PBE+D3(BJ) predicts that a Cl atom occupying a S lattice site (Cl_S) (site 5 of 5) in monoclinic VSn4S5Se5 (space group Cm) (10% Cl) has a net spin moment of the cell of 2.998 μB and a largest spin moment on one atom of 1.562 μB.

DFT (PBE) predicts that P substituting for O in delafossite LaCuO2 (space group R-3m) (1 in 16) has a net spin moment of the cell of 1 μB and a largest spin moment on one atom of 0.189 μB.

DFT (PBEsol) predicts that a neutral Li interstitial in Cr2O3 (space group R-3c) (40-atom cell) (remark: doubtful) has a net spin moment of the cell of 0.013 μB and a largest spin moment on one atom of 2.500 μB.

RPBE gives a S atom occupying a Cl lattice site (S_Cl) in tetragonal Sr2H2ClBr (space group P4mm) (1 in 4) a net spin moment of the cell of 0.999 μB and a largest spin moment on one atom of 0.369 μB.

DFT (PBE) predicts that a neutral As vacancy (V_As) in rhombohedral Li6SbAs (space group R-3m) (32-atom cell) (remark: doubtful) has a net spin moment of the cell of 0.911 μB.

DFT (PBEsol) predicts that a neutral Ca-on-Li antisite in Li2CaSiO4 (space group I-42m) (32-atom cell) has a net spin moment of the cell of 0.925 μB and a largest spin moment on one atom of 0.166 μB.

r2SCAN meta-GGA predicts that a neutral Ge vacancy (V_Ge) in tetragonal HfZrGeTiO8 (space group I-4) (60-atom cell) has a net spin moment of the cell of 4 μB and a largest spin moment on one atom of 0.759 μB.

PBE+D3 predicts that a neutral Zn vacancy (V_Zn) (site 3 of 3) in rhombohedral CdZn5O6 (space group R3) (24-atom cell) (remark: doubtful: the moment doesn't fit the electron count, so bands are partly filled on this k-mesh) has a net spin moment of the cell of 1.518 μB and a largest spin moment on one atom of 0.308 μB.

optB88-vdW gives trigonal Ga7FeSe8 (space group P3m1) (close pair) (remark: doubtful: the moment doesn't fit the electron count, so bands are partly filled on this k-mesh) a net spin moment of the cell of 6.123 μB and a largest spin moment on one atom of 2.672 μB.

DFT (PBE) gives a neutral Ti vacancy (V_Ti) in rutile titanium dioxide (24-atom cell) a net spin moment of the cell of 3.961 μB and a largest spin moment on one atom of 0.620 μB.

TPSS gives a neutral Ge vacancy (site 1 of 2) in Ge5SiN8 (space group I-4) (28-atom cell) a net spin moment of the cell of 4 μB and a largest spin moment on one atom of 0.515 μB.

DFT (PBEsol) predicts that a N atom occupying an O lattice site (N_O) (4-fold site) in tetragonal Na2Zn2O3 (space group P43212) (1 in 12) has a net spin moment of the cell of 0.998 μB and a largest spin moment on one atom of 0.494 μB.